DFT results

According to transition-state theory on r2SCAN+rVV10, the reaction Ru(chd)(CO)2* + H2 → RuH(CO)2(chd·H)* (and then RuC8H10O2 leaves to the gas) on methylated amorphous SiO2 (a model of SiOCH), with 2.8 Si-CH3 and 1.4 OH per nm², carrying the product of Ru(chd)(CO)3 → Ru(chd)(CO)2* + CO (1.45 nm² surface unit cell, gas-phase pressure of 10 Pa) (remark: not checked against measurements; an upper limit; one patch of a glass that a learned potential made; the slab may have a lower form) has a log10 of the site-normalised net rate (s⁻¹) at 150 °C, parallel reactions not considered of -1.4, a log10 of the site-normalised net rate (s⁻¹) at 250 °C, parallel reactions not considered of -0.6, a log10 of the site-normalised net rate (s⁻¹) at 350 °C, parallel reactions not considered of -0.1 and a log10 of the site-normalised net rate (s⁻¹) at 450 °C, parallel reactions not considered of 0.3.